[r2SCAN+rVV10] pristine MgO(100), surface Mg atom (bonded to 5 O, and to F of the adsorbate; level with the adsorbate-free surface's top heavy atom) beside intact adsorbed XeF2, coverage 0.71 per nm² (remark: at best metastable, as a reacted form is lower): shortest bond length Mg-O = 2.10 Å, longest bond length Mg-O = 2.15 Å, bond length Mg-F (to the adsorbate) = 2.13 Å